Simulation summary

Compound  Case  Method  Remark  Result
amorphous HfO2 with 6.7 OH per nm²  reaction MoCl5 → MoCl4* + Cl* at a full inhibitor layer of aniline (bound by aniline + OH* → C6H6N* + H2O; 4.2 per nm²), less one molecule per cell,, 1.19 nm² cell  HSE06-D3(BJ)//r2SCAN+rVV10  not checked against measurements; from a constrained structure, not a true saddle; one patch of a glass that a learned potential made  transition-state energy (relative to the separated reactants) -1.56 eV; activation barrier (from the adsorbed state) 0.42 eV; shift of the transition-state energy by the inhibitor (inhibited less uninhibited surface, each at its best site) 1.33 eV
Ru(0001) (clean surface)  reaction Hf(MeCp)2Me(OMe) → Hf(MeCp)2(OMe)* + Me* (Hf(MeCp)2Me(OMe) = methoxo(methyl)bis(methylcyclopentadienyl)hafnium) at a full inhibitor layer of acetylacetone (enol) (bound by Hacac → C5H7O2* + ½ H2; 2.5 per nm²), A = 1.57 nm² per cell  r2SCAN+rVV10  not checked against measurements; from a constrained structure, not a true saddle  transition-state energy (relative to the separated reactants) -0.03 eV; activation barrier (from the adsorbed state) 0.98 eV; shift of the transition-state energy by the inhibitor (inhibited less uninhibited surface, each at its best site) 1.68 eV
amorphous Al2O3 with 7.2 OH per nm²  reaction [C4H12NSi]* + Mo(MeCp)(CO)2(NO) → [C4H12NSi]Mo(MeCp)(CO)(NO)* + CO (Mo(MeCp)(CO)2(NO) = dicarbonyl(methylcyclopentadienyl)(nitrosyl)molybdenum) at a full inhibitor layer of bis(dimethylamino)dimethylsilane (bound by SiMe2(NMe2)2 + H* → SiC4H12N* + C2H7N; 1.8 per nm²), 1.11 nm² cell  r2SCAN+rVV10  not checked against measurements; an unconfirmed saddle; one patch of a glass that a learned potential made; the slab has a lower form  transition-state energy (relative to the separated reactants) 1.34 eV; activation barrier (from the adsorbed state) 1.98 eV
β-Si3N4(0001) with 6.0 OH and 6.0 NH per nm²  reaction O-H* + MoO2Cl2 → O-MoO2Cl* + HCl at a full inhibitor layer of (dimethylamino)trimethylsilane (bound by SiMe3(NMe2) + H* → SiC3H9* + C2H7N; 2.0 per nm²), 1.50 nm² cell  r2SCAN+rVV10  not checked against measurements; from a constrained structure, not a true saddle; the slab has a lower form  transition-state energy (relative to the separated reactants) 0.67 eV; activation barrier (from the adsorbed state) 1.07 eV